First-principles data

When YAlN2 (P3m1) (-1% biaxial strain in the (0001) plane) is calculated with DFT-PBEsol, the out-of-plane strain ε_⊥ for the (0001) orientation is 1.070 %. We ran DFT-PBEsol on B4 ZnO (-0.5% biaxial strain in the (0001) plane) and found that its out-of-plane strain ε_⊥ for the (0001) orientation is 0.519 %. We ran DFT-PBEsol on Ba2N (R-3m) (+1% biaxial strain in the (0001) plane) and found that its out-of-plane strain ε_⊥ for the (0001) orientation is -0.327 %. We ran DFT-PBEsol on alpha-quartz SiO2 (P3121) (+1.5% biaxial strain in the (0001) plane) and found that its out-of-plane strain ε_⊥ for the (0001) orientation is -0.177 %. When wurtzite CdSe (P63mc) (-1% biaxial strain in the (0001) plane) is calculated with DFT-PBEsol, the out-of-plane strain ε_⊥ for the (0001) orientation is 0.922 %. We ran DFT-PBEsol on Zr2N2S (P-3m1) (-1.5% biaxial strain in the (0001) plane) and found that its out-of-plane strain ε_⊥ for the (0001) orientation is 1.191 %. When ScAlN2 (R-3m) (-1.6% biaxial strain in the (0001) plane) is calculated with DFT-PBEsol, the out-of-plane strain ε_⊥ for the (0001) orientation is 0.599 %. We ran DFT-PBEsol on AlBNAs (R3m) (-2% biaxial strain in the (0001) plane) and found that its out-of-plane strain ε_⊥ for the (0001) orientation is 0.660 %. When 2H-SnS2 (P-3m1) (-2% biaxial strain in the (0001) plane) is calculated with PBE+D3(BJ), the out-of-plane strain ε_⊥ for the (0001) orientation is 1.639 %. We ran DFT-PBEsol on AlBAs2 (R3m) (-0.8% biaxial strain in the (0001) plane) and found that its out-of-plane strain ε_⊥ for the (0001) orientation is 0.311 %. We ran DFT-PBEsol on rhombohedral perovskite KNbO3 (-1.5% biaxial strain in the (0001) plane) and found that its out-of-plane strain ε_⊥ for the (0001) orientation is 1.004 %. When AlBN2 (R3m) (+1.6% biaxial strain in the (0001) plane) is calculated with DFT-PBEsol, the out-of-plane strain ε_⊥ for the (0001) orientation is -0.477 %.